r2SCAN with HSE06 band edges gives Ni3Au on Al2O3 (remark: a learned potential made the glass; doubtful) a hole Schottky barrier of 3.839 eV.